Relaxed structures from a DFT study of interstitial H near the interface of SiO2 on GaN(1-100)

They can include metastable forms and reference structures, such as a clean host or a free molecule. Learned potentials proposed many of the starting structures, and made any amorphous part.

A periodic cell (Ga80H5N80O70Si35, charge +1), relaxed in HSE06:
270
Lattice="12.7344 0 0 0 10.3688 0 -0.7418 0.9081 25.2844" pbc="T T T"
N 10.901 4.696 0.437
Ga 10.911 2.721 0.61
N 4.578 4.826 0.642
Ga 1.399 8.035 0.615
N 1.467 10.026 0.618
Ga 1.41 2.785 0.702
N 7.72 4.599 0.715
N 1.401 4.737 0.687
Ga 10.938 7.928 0.669
Ga 7.743 8.008 0.711
N 10.858 9.882 0.661
Ga 4.598 2.868 0.816
Ga 4.556 8.046 0.817
N 4.626 10 0.846
N 7.702 9.977 0.922
Ga 7.737 2.686 0.954
Ga 12.525 0.229 1.508
Ga 12.489 5.416 1.484
N 12.516 2.179 1.59
Ga 9.343 5.354 1.557
Ga 2.974 5.469 1.605
N 9.348 7.302 1.643
N 12.556 7.368 1.603
Ga 9.352 0.202 1.734
Ga 2.991 0.271 1.704
N 9.409 2.146 1.74
N 2.987 2.221 1.7
Ga 6.175 5.414 1.661
N 2.924 7.411 1.686
N 6.164 7.357 1.701
Ga 6.152 0.257 1.85
N 6.118 2.195 1.848
Ga 12.516 2.813 3.426
N 2.977 4.8 3.449
N 9.354 4.764 3.434
N 12.511 4.776 3.366
Ga 12.538 7.997 3.434
N 12.533 9.962 3.391
Ga 2.972 2.843 3.514
Ga 9.377 2.812 3.531
N 6.159 4.791 3.507
Ga 2.946 8.014 3.511
Ga 6.164 7.988 3.533
Ga 9.356 7.96 3.476
N 9.357 9.919 3.54
N 2.97 9.971 3.516
Ga 6.155 2.842 3.618
N 6.155 9.938 3.627
Ga 1.358 5.418 4.348
Ga 1.357 0.239 4.381
Ga 10.969 0.213 4.389
N 1.362 2.195 4.395
N 10.967 2.17 4.426
Ga 4.553 5.432 4.408
Ga 7.774 5.411 4.398
Ga 10.951 5.409 4.354
N 1.361 7.37 4.428
N 4.545 7.377 4.438
N 7.769 7.356 4.436
N 10.963 7.359 4.403
Ga 4.545 0.236 4.466
Ga 7.776 0.217 4.463
N 4.543 2.191 4.472
N 7.781 2.176 4.463
Ga 1.368 2.825 6.226
Ga 10.947 2.82 6.244
N 1.369 4.782 6.207
N 7.768 4.775 6.247
N 10.943 4.776 6.215
Ga 10.961 7.998 6.239
N 1.372 9.964 6.232
N 10.957 9.952 6.24
Ga 4.558 2.832 6.28
Ga 7.773 2.821 6.279
N 4.564 4.786 6.253
Ga 1.375 8.008 6.257
Ga 4.55 8.007 6.271
Ga 7.764 7.999 6.264
N 4.551 9.958 6.29
N 7.766 9.951 6.294
Ga 2.955 5.422 7.143
N -0.211 2.182 7.172
N 2.955 2.186 7.16
N 6.168 2.186 7.179
N 9.363 2.182 7.199
Ga -0.21 5.416 7.152
Ga 6.17 5.417 7.154
Ga 9.363 5.41 7.157
N -0.195 7.369 7.219
N 2.957 7.375 7.214
N 6.154 7.368 7.179
N 9.372 7.363 7.172
Ga -0.203 10.596 7.166
Ga 2.954 10.6 7.168
Ga 6.155 10.597 7.167
Ga 9.371 10.595 7.163
Ga -0.216 2.827 8.988
Ga 2.965 2.829 8.972
Ga 6.169 2.832 8.997
Ga 9.352 2.826 9.026
N -0.215 4.784 9.006
N 2.959 4.787 8.984
N 6.176 4.785 9.005
N 9.361 4.776 9.011
Ga 6.146 8.005 9.005
Ga 9.378 8.006 8.99
N -0.203 9.956 9.013
N 2.963 9.961 9.006
N 6.15 9.956 9.002
N 9.362 9.962 9.01
Ga -0.174 8.006 9.06
Ga 2.959 8.016 9.058
N 1.375 2.173 9.874
N 4.571 2.177 9.88
Ga 1.376 5.446 9.915
Ga 4.561 5.431 9.877
Ga 7.774 5.396 9.932
N 7.77 7.351 9.871
Ga 1.387 10.578 9.938
Ga 4.554 10.587 9.913
Ga 7.742 10.619 9.865
Ga 10.954 10.6 9.918
N 7.748 2.203 9.966
N 10.939 2.188 9.961
Ga 10.938 5.404 9.953
N 4.555 7.382 9.989
N 10.958 7.361 9.971
N 1.405 7.392 10.091
Ga 1.387 2.871 11.645
Ga 7.766 8.025 11.638
Ga 4.552 2.846 11.669
N 1.366 4.832 11.732
N 4.565 4.802 11.688
N 7.73 9.974 11.684
Ga 7.712 2.832 11.814
Ga 10.959 2.845 11.784
N 7.792 4.773 11.809
N 10.915 4.792 11.817
Ga 4.565 8.006 11.839
Ga 10.979 7.988 11.782
N 1.392 9.928 11.763
N 4.537 9.943 11.75
N 10.947 9.941 11.774
Ga 1.419 8.007 12.009
N 2.957 2.226 12.531
Ga 9.329 10.597 12.53
N -0.153 2.147 12.623
N 6.254 7.334 12.622
Ga 6.121 10.552 12.645
N 6.097 2.136 12.729
N 9.342 2.14 12.662
Ga 2.987 5.405 12.667
Ga 6.145 5.364 12.655
N 9.321 7.421 12.659
Ga -0.173 10.556 12.703
Ga 2.957 10.617 12.726
Ga -0.202 5.363 12.767
Ga 9.351 5.408 12.807
N -0.239 7.325 12.926
N 3.102 7.369 13.107
H 9.379 2.405 13.646
Si 2.905 2.859 14.174
O 2.902 4.443 14.168
O 6 4.401 14.187
O 6.317 9.555 14.21
O 8.993 9.744 14.247
H 2.891 10.283 14.208
Si 0.05 2.756 14.257
Si 5.763 2.833 14.336
O -0.185 4.333 14.263
Si 6.378 7.941 14.258
Si 9.208 8.041 14.27
O -0.173 9.631 14.278
Si 12.194 8.101 14.522
H 8.067 9.945 14.532
O 9.493 5.179 14.617
O 1.519 2.297 14.789
O 4.284 2.344 14.826
O 5.203 7.098 14.945
Si 3.62 7.498 14.888
O 7.822 7.551 14.93
O 10.621 7.897 14.948
O 11.664 1.916 15.06
O 6.688 2.139 15.431
O 3.719 8.936 15.67
O 2.836 6.469 15.838
O 0.146 7.376 15.772
Si 9.373 4.742 16.169
O 10.39 3.554 16.549
O 7.912 4.141 16.453
Si 11.378 2.311 16.601
Si 7.291 2.716 16.819
O 8.278 1.496 17.125
O 0.034 2.748 17.27
O 9.611 5.876 17.284
Si 3.904 9.177 17.288
O 10.783 1.048 17.403
Si 0.099 7.591 17.397
Si 2.787 6.424 17.474
O 0.409 9.165 17.579
O 2.794 10.3 17.636
O 1.249 6.59 17.937
O 3.635 7.717 17.945
O 5.291 9.64 18.001
O 6.338 2.983 18.069
O 3.426 5.105 18.136
Si 9.377 1.094 18.205
O 11.481 7.296 18.198
Si 1.448 9.995 18.484
Si 10.122 6.554 18.658
Si 0.447 2.518 18.816
O 9.029 10.04 18.791
O 0.818 0.975 19.051
O 1.67 3.466 19.111
O 8.944 7.535 19.146
O 9.437 2.255 19.325
Si 3.122 4.045 19.336
O 4.182 2.844 19.37
Si 5.762 2.586 19.521
Si 5.634 9.871 19.602
O 1.857 9.015 19.673
O 6.058 1.041 19.82
O 11.967 2.949 19.764
Si 8.558 8.926 19.848
O 10.445 5.626 19.961
O 6.944 9.007 20.044
Si 10.615 2.406 20.435
O 4.315 9.597 20.517
O 6.412 3.434 20.739
O 3.139 4.711 20.793
Si 2.929 8.796 20.843
O 3.351 7.262 20.922
O 10.907 0.922 20.959
O 8.18 5.338 21.173
O 5.495 5.828 21.236
O 9.43 9.126 21.21
Si 9.777 5.089 21.348
O 10.106 3.507 21.488
Si 3.898 5.905 21.533
Si 6.706 4.796 21.556
O 12.063 8.996 21.785
Si 10.723 9.925 21.801
O 2.063 9.163 22.143
O 10.358 5.76 22.733
Si 0.588 9.294 22.8
O 3.495 5.798 23.107
O 0.319 10.877 23.132
O 6.716 4.675 23.177
O 10.528 10.432 23.313
O 8.216 11.033 23.849
O 2.633 0.881 23.869
O 5.432 11.061 23.91
O 8.28 6.597 23.971
Si 9.885 6.459 24.126
O 5.638 6.806 24.152
O 0.561 8.432 24.16
Si 9.747 1.03 24.303
Si 1.102 1.283 24.28
Si 6.909 5.845 24.268
O 10.09 2.591 24.386
O 0.795 2.844 24.387
Si 4.046 6.612 24.379
O 10.448 7.916 24.393
Si 4.035 1.291 24.52
O 3.485 8.088 24.538
H 7.045 8.72 24.482
Si 6.864 1.16 24.563
O 4.08 2.883 24.563
O 6.953 2.731 24.677
H 0.69 5.978 25.006

A periodic cell (Ga160H9N160O140Si70, charge +1), relaxed in HSE06:
539
Lattice="12.7344 10.3688 0 -12.7344 10.3688 0 -0.7418 0.9081 25.2844" pbc="T T T"
N -1.838 4.703 0.423
N -1.839 15.072 0.428
Ga -1.829 2.729 0.6
N 4.573 4.836 0.635
Ga 1.393 8.043 0.609
N -11.273 10.037 0.608
N 1.463 10.033 0.609
Ga -1.829 13.097 0.601
N 4.574 15.203 0.634
Ga 1.393 18.415 0.605
Ga 1.404 2.795 0.696
N -5.02 4.607 0.702
N 1.396 4.747 0.679
Ga -1.802 7.935 0.657
Ga -4.997 8.016 0.7
Ga 7.738 8.017 0.704
N -1.882 9.889 0.65
N 10.852 9.89 0.653
Ga 1.405 13.161 0.692
N -5.02 14.979 0.707
N 1.396 15.114 0.676
Ga -1.802 18.305 0.661
Ga -8.183 8.054 0.806
Ga 4.551 8.055 0.81
N -8.114 10.009 0.834
N 4.622 10.009 0.837
Ga -8.142 13.247 0.808
Ga 4.593 13.245 0.808
N -5.038 9.986 0.91
N 7.698 9.986 0.914
Ga -5.003 13.064 0.944
Ga 7.732 13.063 0.946
Ga -0.215 0.239 1.502
Ga -3.396 5.362 1.545
Ga -0.252 5.424 1.475
Ga -0.214 10.606 1.499
Ga -0.25 15.793 1.476
N -0.224 2.188 1.581
Ga 2.968 5.479 1.598
N -3.392 7.311 1.63
N -0.185 7.376 1.593
N -0.223 12.556 1.579
Ga -3.396 15.731 1.55
Ga 2.969 15.847 1.596
N -3.391 17.68 1.634
N -0.182 17.746 1.593
Ga -6.563 5.423 1.652
Ga 6.17 5.424 1.655
N -6.576 7.366 1.69
N 2.919 7.42 1.678
N 6.159 7.367 1.693
Ga -9.749 10.649 1.696
Ga -3.387 10.58 1.724
Ga 2.986 10.649 1.696
Ga 9.347 10.58 1.727
N -3.331 12.524 1.729
N 9.404 12.524 1.73
N -9.753 12.6 1.691
N 2.982 12.599 1.69
N 2.919 17.789 1.675
Ga -6.588 10.635 1.839
Ga 6.147 10.635 1.842
N -6.622 12.574 1.838
N 6.113 12.573 1.839
Ga -0.225 2.822 3.419
N -3.386 4.773 3.421
N -0.23 4.785 3.355
N 2.971 4.809 3.44
Ga -0.203 8.006 3.426
N -0.206 9.971 3.38
Ga -0.223 13.19 3.417
N -3.386 15.143 3.424
N -0.228 15.154 3.355
N 2.972 15.178 3.439
Ga -0.201 18.375 3.426
N -0.207 20.339 3.381
Ga -3.363 2.821 3.523
Ga 2.967 2.852 3.507
Ga -9.793 8.023 3.502
Ga -6.576 7.997 3.524
Ga -3.384 7.969 3.466
Ga 2.941 8.023 3.504
Ga 6.159 7.997 3.527
Ga 9.351 7.969 3.469
N -3.382 9.928 3.527
N 9.352 9.928 3.532
N -9.77 9.981 3.505
N 2.967 9.981 3.506
Ga -3.363 13.189 3.522
Ga 2.968 13.221 3.506
N -6.581 15.169 3.498
N 6.154 15.169 3.497
N -6.586 9.947 3.613
N 6.149 9.947 3.617
Ga -6.585 13.219 3.609
Ga 6.15 13.22 3.61
Ga -1.79 5.418 4.346
Ga 1.351 5.427 4.34
Ga -1.788 15.786 4.347
Ga 1.353 15.796 4.34
N -1.774 2.179 4.416
N 1.356 2.204 4.384
Ga -4.965 5.42 4.39
Ga 4.547 5.441 4.401
N -8.195 7.386 4.427
N -4.971 7.365 4.423
N -1.777 7.368 4.391
N 1.356 7.379 4.417
N 4.54 7.386 4.429
N 7.764 7.365 4.426
Ga -11.383 10.617 4.374
Ga -1.771 10.59 4.38
Ga 1.353 10.617 4.372
Ga 10.963 10.59 4.383
N -1.772 12.548 4.413
N 1.357 12.573 4.383
Ga -4.965 15.788 4.391
Ga 4.548 15.81 4.401
N -1.776 17.736 4.393
N 1.356 17.748 4.417
Ga -8.195 10.614 4.458
Ga -4.964 10.594 4.452
Ga 4.54 10.614 4.46
Ga 7.771 10.595 4.457
N -8.197 12.569 4.461
N -4.959 12.555 4.45
N 4.538 12.569 4.463
N 7.776 12.554 4.453
Ga -1.794 2.828 6.237
Ga 1.361 2.834 6.219
N -4.972 4.783 6.235
N -1.798 4.784 6.202
N 1.362 4.79 6.196
N 4.558 4.795 6.243
Ga -1.78 8.007 6.231
Ga 1.369 8.016 6.249
N -11.369 9.972 6.22
N -1.783 9.962 6.225
N 1.369 9.973 6.217
N 10.951 9.96 6.23
Ga -1.792 13.196 6.235
Ga 1.364 13.203 6.218
N -4.972 15.153 6.236
N -1.796 15.154 6.204
N 1.366 15.159 6.196
N 4.56 15.163 6.242
Ga -1.777 18.374 6.233
Ga 1.371 18.385 6.25
Ga -8.188 8.016 6.265
Ga -4.976 8.008 6.256
Ga 4.545 8.015 6.265
Ga 7.759 8.007 6.258
N -8.189 9.967 6.276
N -4.975 9.96 6.278
N 4.546 9.966 6.28
N 7.76 9.959 6.285
Ga -8.183 13.209 6.273
Ga -4.967 13.198 6.27
Ga 4.553 13.21 6.274
Ga 7.767 13.199 6.272
Ga -0.218 5.425 7.145
Ga 2.949 5.431 7.135
N -9.786 12.563 7.148
N 2.951 12.563 7.15
Ga -6.571 15.792 7.148
Ga -0.214 15.793 7.145
Ga 2.952 15.8 7.137
Ga 6.166 15.795 7.149
N -0.217 2.189 7.161
Ga -3.378 5.42 7.151
N -6.586 7.377 7.168
N -3.369 7.372 7.157
N -0.2 7.377 7.204
N 2.951 7.383 7.203
N 6.148 7.376 7.17
Ga -9.786 10.608 7.16
Ga -6.584 10.605 7.158
Ga -3.371 10.603 7.154
Ga -0.207 10.604 7.155
Ga 2.947 10.608 7.162
Ga 6.15 10.605 7.161
Ga 9.366 10.603 7.158
N -6.572 12.564 7.165
N -3.377 12.561 7.184
N -0.214 12.56 7.158
N 6.163 12.562 7.169
N 9.357 12.558 7.188
Ga -3.376 15.786 7.15
N -3.367 17.74 7.162
N -0.199 17.746 7.208
N 2.952 17.752 7.204
Ga -0.208 20.972 7.16
Ga -0.224 2.835 8.981
N -3.381 4.782 8.999
N -0.224 4.791 8.993
N 2.951 4.794 8.972
Ga -6.59 8.016 9.002
Ga -3.364 8.016 8.983
Ga 6.139 8.011 8.999
N -9.779 9.969 8.991
N -6.59 9.966 8.983
N -3.381 9.973 8.989
N -0.204 9.965 8.99
N 2.957 9.968 8.997
N 6.145 9.962 8.992
N 9.357 9.968 9.001
Ga -9.776 13.204 8.966
Ga -6.57 13.206 8.989
Ga -3.389 13.199 9.018
Ga -0.221 13.202 8.979
Ga 2.961 13.205 8.966
Ga 6.165 13.21 8.991
Ga 9.345 13.204 9.019
N -6.565 15.161 8.994
N -3.379 15.153 9
N -0.217 15.161 8.993
N 2.957 15.162 8.974
N 6.172 15.161 8.994
Ga -3.361 18.38 8.984
N -0.209 20.331 9.003
Ga -0.183 8.016 9.052
Ga 2.951 8.022 9.052
Ga -0.176 18.381 9.055
Ga 2.959 18.393 9.054
N 1.367 2.178 9.863
Ga -4.965 5.41 9.932
Ga -1.807 5.416 9.948
Ga 4.553 5.434 9.869
Ga 1.367 5.454 9.905
N -4.969 7.361 9.86
N 7.765 7.355 9.861
Ga -11.351 10.583 9.931
Ga -8.183 10.594 9.904
Ga -4.997 10.623 9.869
Ga -1.788 10.608 9.904
Ga 1.376 10.582 9.933
Ga 4.547 10.592 9.907
Ga 7.737 10.626 9.858
Ga 10.949 10.607 9.912
N 1.371 12.548 9.863
N -8.17 12.556 9.867
N -1.798 12.57 9.941
N 4.567 12.55 9.869
Ga -4.966 15.767 9.926
Ga -1.8 15.776 9.945
Ga 1.374 15.821 9.908
Ga 4.56 15.811 9.873
N -1.803 2.194 9.95
N -8.183 7.391 9.979
N -1.783 7.368 9.951
N 4.548 7.387 9.979
N -4.994 12.581 9.952
N 7.743 12.577 9.956
N -1.781 17.735 9.96
N 1.398 7.399 10.078
N 1.401 17.767 10.082
Ga 1.377 2.876 11.635
Ga -4.962 8.037 11.642
Ga 7.761 8.028 11.629
Ga 1.38 13.24 11.638
N 1.357 4.836 11.717
N 4.556 4.806 11.676
N 4.532 9.946 11.741
N -8.202 9.961 11.725
N -5.014 9.983 11.67
N -1.786 9.956 11.721
N 7.726 9.976 11.675
Ga -8.184 13.213 11.664
Ga 4.55 13.222 11.66
N 1.365 15.205 11.722
N 4.565 15.174 11.678
Ga -1.788 2.859 11.776
N -4.945 4.779 11.798
N -1.833 4.799 11.805
Ga -8.155 8.027 11.84
Ga -1.78 8.007 11.77
Ga 4.555 8.009 11.834
N -11.348 9.933 11.753
N 1.385 9.933 11.757
N 10.942 9.945 11.764
Ga -5.023 13.192 11.811
Ga -1.785 13.209 11.775
Ga 7.71 13.216 11.806
N -4.949 15.144 11.798
N -1.82 15.165 11.805
Ga -1.757 18.361 11.774
Ga 1.399 8.013 12.005
Ga 1.425 18.382 12.007
Ga 9.325 10.603 12.523
N -9.788 12.599 12.518
N 2.955 12.596 12.519
N -0.166 2.152 12.613
N -6.483 7.335 12.606
N 6.247 7.338 12.612
N -3.415 7.426 12.648
Ga -3.41 10.58 12.585
Ga 6.115 10.556 12.634
N -3.394 12.518 12.639
N -0.157 12.516 12.613
Ga -6.596 15.733 12.644
N -3.417 17.792 12.647
Ga -0.217 5.373 12.748
Ga 2.976 5.408 12.655
Ga -6.6 10.546 12.663
Ga -0.205 10.546 12.69
Ga -9.769 10.618 12.714
Ga 2.946 10.619 12.717
N -6.645 12.512 12.726
N 6.094 12.505 12.715
N 9.334 12.512 12.651
Ga 6.149 15.75 12.652
Ga 2.99 15.782 12.655
Ga -0.176 20.931 12.693
Ga -3.393 5.449 12.817
Ga -0.204 15.734 12.757
Ga -3.387 15.774 12.791
N -0.246 7.325 12.902
N -0.241 17.698 12.918
N 3.098 7.371 13.103
N 3.102 17.741 13.096
H -3.365 12.767 13.628
H 9.371 12.796 13.629
Si 0.035 2.768 14.245
O -0.188 4.345 14.248
O 2.88 4.447 14.155
Si 6.373 7.944 14.246
O -6.639 9.535 14.182
O 6.312 9.559 14.199
O 8.988 9.742 14.236
O -3.574 9.779 14.183
H -9.859 10.283 14.195
H 2.895 10.284 14.199
Si 0.048 13.126 14.245
Si -9.846 13.232 14.16
Si 2.904 13.231 14.162
O -6.756 14.78 14.179
O 2.901 14.814 14.154
O 6.002 14.767 14.175
Si -6.361 7.967 14.251
Si -3.519 8.187 14.253
O -0.223 9.614 14.26
Si -6.986 13.209 14.331
Si 5.763 13.202 14.323
O -0.185 14.705 14.252
Si -3.53 18.407 14.258
O -0.187 20.007 14.27
Si -0.587 8.079 14.509
H 8.061 9.943 14.517
Si -0.545 18.474 14.512
O -3.273 5.034 14.592
O -3.243 15.572 14.606
O 1.502 2.3 14.777
O -8.469 12.722 14.813
O 1.519 12.67 14.78
O 4.284 12.716 14.815
O -7.524 7.075 14.933
O 5.198 7.107 14.94
Si 3.614 7.498 14.881
O -4.905 7.604 14.885
O 7.816 7.555 14.92
O -2.131 7.76 14.932
Si 3.637 17.858 14.878
O -2.117 18.267 14.939
O -1.091 1.94 15.055
O -1.066 12.289 15.054
O 6.689 12.501 15.414
O -6.083 12.536 15.451
O -9.036 8.922 15.671
O 3.707 8.934 15.671
O 2.841 6.464 15.837
O 0.161 7.389 15.751
O 2.839 16.831 15.827
O 0.14 17.753 15.765
Si -3.378 4.72 16.166
Si -3.367 15.123 16.153
O -4.832 14.537 16.438
O -2.353 13.932 16.529
O 7.901 14.491 16.5
Si -1.358 2.315 16.602
O -2.343 3.56 16.605
Si -1.368 12.686 16.587
Si -5.459 13.116 16.818
Si 7.277 13.059 16.814
O 8.267 11.837 17.115
O -4.476 11.905 17.145
O 0.045 2.728 17.263
O -3.15 5.883 17.258
Si -8.834 9.17 17.279
Si 3.894 9.174 17.287
O 0.017 13.133 17.268
O -3.123 16.252 17.276
Si 0.089 7.593 17.37
O -1.962 11.434 17.403
O 10.783 11.413 17.398
Si 0.099 17.96 17.39
Si 2.776 6.424 17.471
Si 2.788 16.791 17.46
O 0.398 9.166 17.574
O -9.942 10.296 17.634
O 2.787 10.3 17.638
O 0.403 19.534 17.583
O 1.237 6.595 17.925
O -9.101 7.712 17.946
O 3.625 7.717 17.948
O 1.249 16.958 17.925
O -7.45 9.638 17.996
O 5.281 9.638 18.004
O 3.409 5.106 18.143
O 6.302 13.294 18.056
O -6.399 13.407 18.079
O 3.422 15.47 18.128
O -1.264 7.294 18.169
Si -3.371 11.482 18.199
Si 9.373 11.454 18.193
O -1.25 17.662 18.199
Si -11.286 9.992 18.483
Si 1.434 9.996 18.476
Si -2.629 6.561 18.624
Si -2.612 16.921 18.651
Si 0.442 2.51 18.814
O 9.035 10.031 18.789
O -3.714 10.06 18.795
Si 0.436 12.89 18.808
O 0.803 11.345 19.04
O 1.653 3.468 19.131
O -3.796 7.549 19.128
O -11.913 11.339 19.062
O 1.667 13.827 19.103
O -3.79 17.899 19.149
Si 3.112 4.038 19.335
O -3.298 12.636 19.329
O 9.417 12.615 19.315
Si 3.11 14.423 19.334
O -8.566 13.201 19.354
O 4.176 13.228 19.404
Si 5.751 12.942 19.526
Si -6.982 12.967 19.512
Si -7.101 9.883 19.589
Si 5.624 9.86 19.605
O -0.784 2.942 19.747
O 1.841 9.023 19.672
O 1.858 19.378 19.671
Si -4.182 8.935 19.835
Si 8.557 8.921 19.844
O -6.671 11.422 19.796
O 6.03 11.398 19.849
O -0.764 13.324 19.774
O -2.304 5.635 19.934
O -5.796 9.016 20.041
O 6.943 9.002 20.038
O -2.294 15.989 19.955
Si -2.138 2.41 20.421
Si -2.12 12.778 20.435
O -8.421 9.624 20.512
O 4.31 9.566 20.521
O -6.354 13.81 20.748
O 6.431 13.797 20.725
O 3.153 4.689 20.801
Si -9.801 8.815 20.841
Si 2.912 8.783 20.836
O 3.099 15.111 20.783
O 3.311 7.242 20.907
O 3.37 17.657 20.943
O -1.829 11.293 20.958
O 10.887 11.3 20.961
O -4.564 5.354 21.16
O 5.49 5.848 21.234
O -3.31 9.126 21.202
O 9.424 9.125 21.21
O -4.562 15.701 21.167
O 5.48 16.177 21.223
Si -2.966 5.103 21.323
Si -2.964 15.456 21.342
O -2.643 3.52 21.468
Si 3.89 5.902 21.528
O -2.628 13.878 21.494
Si 6.704 15.163 21.542
Si 3.887 16.28 21.53
Si -6.04 15.173 21.552
O -0.679 8.996 21.781
Si -2.019 9.926 21.792
O -0.675 19.378 21.775
Si -2.02 20.299 21.796
O -10.674 9.189 22.136
O 2.056 9.155 22.141
O -2.384 5.771 22.713
O -2.385 16.136 22.725
Si 0.58 9.294 22.795
Si 0.584 19.68 22.79
O 3.491 5.804 23.104
O -12.424 10.892 23.123
O 0.316 10.878 23.125
O 3.487 16.164 23.105
O 6.716 15.047 23.164
O -6.03 15.057 23.174
O -2.212 10.434 23.306
O 10.523 10.432 23.312
O -4.524 11.043 23.837
O 8.211 11.043 23.84
O -7.309 11.073 23.899
O 5.427 11.069 23.901
O -10.108 11.264 23.859
O 2.63 11.257 23.858
O -4.46 6.604 23.959
O -4.461 16.977 23.963
Si -2.855 6.466 24.11
O -7.102 6.809 24.135
O 5.632 6.821 24.147
Si -2.856 16.835 24.118
O 0.558 18.816 24.149
O 0.553 8.435 24.157
Si -5.83 5.849 24.255
Si -2.992 11.405 24.292
Si 9.743 11.405 24.296
Si -11.639 11.665 24.271
Si 1.098 11.657 24.27
Si -5.832 16.227 24.263
O -2.647 2.598 24.375
O 0.789 2.857 24.378
Si 4.041 6.622 24.373
O -2.293 7.923 24.381
O -2.648 12.967 24.376
O 0.79 13.218 24.376
Si 4.041 16.985 24.37
O -2.291 18.292 24.385
O -9.253 8.094 24.527
O 3.478 8.098 24.53
H -5.699 8.728 24.471
H 7.042 8.732 24.474
Si -8.705 11.671 24.51
Si 4.031 11.668 24.512
Si -5.876 11.538 24.552
Si 6.859 11.537 24.555
O -8.659 13.263 24.554
O 4.075 13.26 24.554
O -5.786 13.11 24.667
O 6.947 13.108 24.669
H 0.686 5.989 24.997
H 0.686 16.355 24.995
